First-principles data

With rigid-ion Morse (force field), we obtain for CoNiTi2O6 (R3) (+3.6% uniaxial strain along [0001], other dimensions held) (remark: not the ground state) a strain energy of 10.70 meV/atom and a stress along the uniaxial loading direction (positive for tension) of 8.729 GPa.
With r2SCAN+SOC, we obtain for a sheet of NbReS4 an electron affinity χ of 4.69 eV.